Within HSE06 on r2SCAN geometries, a Zn atom (bonded to 4 O at 1.95 to 2.07 Å) in amorphous indium zinc oxide with an atomic In:Zn ratio of 2:1 (pristine, quenched model 4) (remark: such values missed their lab check; a learned potential made the glass) is found to have a zinc-67 quadrupolar coupling C_Q of 21.7 MHz. Within HSE06 on r2SCAN geometries, a Zn atom (with a share of the trapped electrons; neighbours O at 1.95, 1.98 and 2.13 Å; nearest metal Zn at 2.42 Å; 4.72 Å from the defect) at interstitial H (charge -1; as a hydroxyl; nearest metals Zn at 2.6 Å, Zn at 2.7 Å, Zn at 2.9 Å, Ga at 3.0 Å and In at 3.2 Å) in amorphous In-Ga-Zn oxide (In:Ga:Zn = 1:3:6) (remark: such values missed their lab check; a learned potential made the glass; it may ionize in a larger cell; metals trap two of the electrons, and in HSE06 such forms are almost never as stable as charge +1) is found to have a zinc-67 quadrupolar coupling C_Q of 25.2 MHz and an electric field gradient asymmetry parameter of 0.47. Within LAK on r2SCAN geometries, a Zn atom (bonded to 4 O; 3.19 Å from the defect) at interstitial H (charge -1; as H on metal; nearest metals Zn at 1.8 Å, In at 1.9 Å, In at 2.3 Å, Zn at 2.8 Å and Zn at 3.2 Å) in amorphous indium zinc oxide with an atomic In:Zn ratio of 1:2 (remark: such values missed their lab check; a learned potential made the glass; usually not the lowest form at this charge; includes a lasting rearrangement of the glass) is found to have a zinc-67 quadrupolar coupling C_Q of 19.0 MHz. Within r2SCAN meta-GGA, a Zn atom (bonded to 4 O at 1.94 to 2.09 Å) in In-Ga-Zn oxide (amorphous, 2:1:3 metal atomic ratio) (pristine, quenched model 6) (remark: such values missed their lab check; a learned potential made the glass) is found to have a zinc-67 quadrupolar coupling C_Q of -12.5 MHz and an electric field gradient asymmetry parameter of 0.47. Within HSE06 on r2SCAN geometries, a Zn atom (bonded to 5 O at 1.96 to 2.47 Å) in In-Ga-Zn oxide (amorphous, 2:3:1 metal atomic ratio) (pristine, quenched model 8) (remark: such values missed their lab check; a learned potential made the glass) is found to have a zinc-67 quadrupolar coupling C_Q of -6.2 MHz. Within r2SCAN meta-GGA, a Zn atom (bonded to 4 O and 1 H; to 5 O without the defect; 1.76 Å from the defect) at an O vacancy with one H 2.9 Å away (charge -1; as H on metal; the missing O was bonded to 1 In, 1 Ga and 2 Zn; the metals nearest to the vacant site are Ga at 1.7 Å, In at 1.9 Å, Zn at 2.2 Å, Zn at 2.3 Å and In at 3.6 Å) in In-Ga-Zn oxide (amorphous, 3:2:1 metal atomic ratio) (remark: such values missed their lab check; a learned potential made the glass; it may ionize in a larger cell; metals trap two of the electrons, and in HSE06 such forms are almost never as stable as charge +1) is found to have a zinc-67 quadrupolar coupling C_Q of 12.4 MHz and an electric field gradient asymmetry parameter of 0.30. Within LAK on r2SCAN geometries, a Zn atom (bonded to 4 O; 2.10 Å from the defect) at an O vacancy (charge +2; the missing O was bonded to 2 In and 1 Zn; nearest metals Zn at 2.1 Å, In at 2.5 Å, In at 2.5 Å, Zn at 2.6 Å and In at 3.4 Å) in amorphous indium zinc oxide with an atomic In:Zn ratio of 5:1 (remark: such values missed their lab check; a learned potential made the glass) is found to have a zinc-67 quadrupolar coupling C_Q of 22.4 MHz. Within r2SCAN meta-GGA, a Zn atom (bonded to 4 O; 3.54 Å from the defect) at interstitial H (charge -1; as a hydroxyl; nearest metals Zn at 2.5 Å, Zn at 2.5 Å, In at 2.6 Å, In at 2.9 Å and In at 3.1 Å) in amorphous In-Zn oxide (In:Zn = 1:1) (remark: such values missed their lab check; a learned potential made the glass; it may ionize in a larger cell; metals trap two of the electrons, and in HSE06 such forms are almost never as stable as charge +1; includes a lasting rearrangement of the glass) is found to have a zinc-67 quadrupolar coupling C_Q of 26.1 MHz and an electric field gradient asymmetry parameter of 0.49. A Zn atom (bonded to 4 O; 2.58 Å from the defect) at an O vacancy with two H 2.2 and 4.7 Å away (charge +2; as one H on metal and a hydroxyl; the missing O was bonded to 2 In, 1 Ga and 1 Zn; the metals nearest to the vacant site are Zn at 2.0 Å, Ga at 2.1 Å, In at 2.5 Å, In at 2.9 Å and Ga at 3.2 Å) in amorphous In-Ga-Zn oxide (In:Ga:Zn = 1:2:1) was studied in LAK on r2SCAN geometries (remark: such values missed their lab check; a learned potential made the glass), where its zinc-67 quadrupolar coupling C_Q equals -22.3 MHz. Within HSE06 on r2SCAN geometries, a Zn atom (bonded to 4 O; 3.63 Å from the defect) at an O vacancy (charge 0; the missing O was bonded to 1 Ga and 3 Zn; nearest metals Zn at 1.6 Å, Ga at 1.6 Å, Zn at 1.8 Å, Ga at 3.0 Å and Zn at 3.0 Å) in amorphous gallium zinc oxide with an atomic Ga:Zn ratio of 1:1 (remark: such values missed their lab check; a learned potential made the glass) is found to have a zinc-67 quadrupolar coupling C_Q of 15.5 MHz. Within r2SCAN meta-GGA, a Zn atom (bonded to 4 O at 1.94 to 2.09 Å) in In-Ga-Zn oxide (amorphous, 2:1:2 metal atomic ratio) (pristine, quenched model 5) (remark: such values missed their lab check; a learned potential made the glass) is found to have a zinc-67 quadrupolar coupling C_Q of 19.2 MHz and an electric field gradient asymmetry parameter of 0.44. Within r2SCAN meta-GGA, a Zn atom (bonded to 4 O; 2.51 Å from the defect) at interstitial H (charge +1; as a hydroxyl; nearest metals Zn at 2.4 Å, Zn at 2.5 Å, In at 2.6 Å, Ga at 2.6 Å and Ga at 2.8 Å) in In-Ga-Zn oxide (amorphous, 4:1:1 metal atomic ratio) (remark: such values missed their lab check; a learned potential made the glass) is found to have a zinc-67 quadrupolar coupling C_Q of 10.6 MHz and an electric field gradient asymmetry parameter of 0.86. A Zn atom (bonded to 4 O; to 5 O without the defect; 2.99 Å from the defect) at an O vacancy holding one H (charge -1; as H on metal; the missing O was bonded to 2 In and 2 Zn; nearest metals Zn at 1.9 Å, In at 2.2 Å, In at 2.3 Å, Zn at 2.3 Å and Zn at 3.0 Å) in amorphous In-Ga-Zn oxide (In:Ga:Zn = 3:1:1) was studied in LAK on r2SCAN geometries (remark: such values missed their lab check; a learned potential made the glass; it may ionize in a larger cell; metals trap two of the electrons, and in HSE06 such forms are almost never as stable as charge +1), where its zinc-67 quadrupolar coupling C_Q equals -18.4 MHz. Within r2SCAN meta-GGA, a Zn atom (bonded to 5 O at 1.98 to 2.15 Å) in In-Ga-Zn oxide (amorphous, 5:1:3 metal atomic ratio) (pristine, quenched model 5) (remark: such values missed their lab check; a learned potential made the glass) is found to have a zinc-67 quadrupolar coupling C_Q of 21.8 MHz and an electric field gradient asymmetry parameter of 0.57. Within r2SCAN meta-GGA, a Zn atom (bonded to 4 O; to 5 O without the defect; 2.52 Å from the defect) at interstitial H (charge -1; as a hydroxyl; nearest metals Zn at 2.0 Å, Zn at 2.3 Å, Zn at 2.5 Å, Zn at 2.5 Å and Zn at 2.8 Å) in amorphous indium zinc oxide with an atomic In:Zn ratio of 1:5 (remark: such values missed their lab check; a learned potential made the glass; it may ionize in a larger cell; metals trap two of the electrons, and in HSE06 such forms are almost never as stable as charge +1) is found to have a zinc-67 quadrupolar coupling C_Q of 22.8 MHz and an electric field gradient asymmetry parameter of 0.70. A Zn atom (bonded to 4 O at 1.94 to 2.06 Å) (the lower in coupling of 2 such) in amorphous Ga-Zn oxide (Ga:Zn = 1:5) (defect-free, quenched sample 4) was studied in HSE06 on r2SCAN geometries (remark: such values missed their lab check; a learned potential made the glass; the sign means little, as η is near 1), where its zinc-67 quadrupolar coupling C_Q equals -17.8 MHz. Within HSE06 on r2SCAN geometries, a Zn atom (bonded to 5 O; 3.78 Å from the defect) (the higher in coupling of 2 such) at an O vacancy with one H 2.8 Å away (charge -1; as H on metal; the missing O was bonded to 2 In, 1 Ga and 1 Zn; the metals nearest to the vacant site are In at 1.5 Å, In at 2.1 Å, Zn at 2.2 Å, Ga at 2.2 Å and Ga at 3.4 Å) in In-Ga-Zn oxide (amorphous, 3:1:2 metal atomic ratio) (remark: such values missed their lab check; a learned potential made the glass; metals trap two of the electrons, and in HSE06 such forms are almost never as stable as charge +1) is found to have a zinc-67 quadrupolar coupling C_Q of -24.8 MHz. Within r2SCAN meta-GGA, a Zn atom (bonded to 4 O; 3.41 Å from the defect) at an O vacancy holding one H (charge +1; as H on metal; the missing O was bonded to 3 Ga; nearest metals Ga at 1.6 Å, Ga at 2.7 Å, Ga at 3.2 Å, Ga at 3.4 Å and Zn at 3.4 Å) in amorphous gallium zinc oxide with an atomic Ga:Zn ratio of 2:1 (remark: such values missed their lab check; a learned potential made the glass) is found to have a zinc-67 quadrupolar coupling C_Q of 21.2 MHz and an electric field gradient asymmetry parameter of 0.81. A Zn atom (with a share of the trapped electrons; neighbours O at 1.93, 2.04 and 2.05 Å; nearest metal Zn at 2.48 Å; 4.13 Å from the defect) at interstitial H (charge -1; as a hydroxyl; nearest metals Zn at 2.3 Å, Zn at 2.4 Å, Zn at 2.6 Å, Zn at 2.7 Å and Ga at 3.0 Å) in amorphous gallium zinc oxide with an atomic Ga:Zn ratio of 1:2 was studied in HSE06 on r2SCAN geometries (remark: such values missed their lab check; a learned potential made the glass; metals trap two of the electrons, and in HSE06 such forms are almost never as stable as charge +1; includes a lasting rearrangement of the glass), where its zinc-67 quadrupolar coupling C_Q equals -17.9 MHz and its electric field gradient asymmetry parameter equals 0.49. Within HSE06 on r2SCAN geometries, a Zn atom (bonded to 5 O at 1.89 to 2.22 Å) in In-Ga-Zn oxide (amorphous, 1:4:1 metal atomic ratio) (pristine, quenched model 5) (remark: such values missed their lab check; a learned potential made the glass) is found to have a zinc-67 quadrupolar coupling C_Q of -22.2 MHz. A Zn atom (bonded to 4 O; 3.75 Å from the defect) at an O vacancy (charge +2; the missing O was bonded to 4 Zn; nearest metals Zn at 1.5 Å, Zn at 1.9 Å, Zn at 2.8 Å, Zn at 2.9 Å and Zn at 3.0 Å) in amorphous indium zinc oxide with an atomic In:Zn ratio of 1:3 was studied in r2SCAN meta-GGA (remark: such values missed their lab check; a learned potential made the glass; includes a lasting rearrangement of the glass), where its zinc-67 quadrupolar coupling C_Q equals -13.8 MHz and its electric field gradient asymmetry parameter equals 0.54. Within LAK on r2SCAN geometries, a Zn atom (bonded to 4 O; 3.55 Å from the defect) at interstitial H (charge -1; as a hydroxyl; nearest metals Ga at 2.4 Å, Zn at 2.5 Å, In at 2.6 Å, Zn at 2.8 Å and Zn at 2.8 Å) in In-Ga-Zn oxide (amorphous, 1:3:2 metal atomic ratio) (remark: such values missed their lab check; a learned potential made the glass; metals trap two of the electrons, and in HSE06 such forms are almost never as stable as charge +1) is found to have a zinc-67 quadrupolar coupling C_Q of 18.8 MHz. A Zn atom (bonded to 4 O; 3.21 Å from the defect) at interstitial H (charge -1; as a hydroxyl; nearest metals Zn at 2.3 Å, Zn at 2.5 Å, Zn at 2.5 Å, Zn at 2.6 Å and Zn at 2.9 Å) in In-Ga-Zn oxide (amorphous, 1:1:4 metal atomic ratio) was studied in r2SCAN meta-GGA (remark: such values missed their lab check; a learned potential made the glass; metals trap two of the electrons, and in HSE06 such forms are almost never as stable as charge +1; includes a lasting rearrangement of the glass), where its zinc-67 quadrupolar coupling C_Q equals 11.1 MHz and its electric field gradient asymmetry parameter equals 0.80. Within r2SCAN meta-GGA, a Zn atom (bonded to 4 O; 3.51 Å from the defect) at an O vacancy holding two H (charge 0; as two H on metals; the missing O was bonded to 1 In and 3 Zn; nearest metals Zn at 1.8 Å, In at 1.9 Å, Zn at 2.0 Å, Zn at 3.2 Å and Zn at 3.2 Å) in InGaZnO4 in a low-density amorphous state at 4.75 g/cm³ (remark: such values missed their lab check; a learned potential made the glass; includes a lasting rearrangement of the glass; the sign means little, as η is near 1) is found to have a zinc-67 quadrupolar coupling C_Q of -24.7 MHz and an electric field gradient asymmetry parameter of 0.94.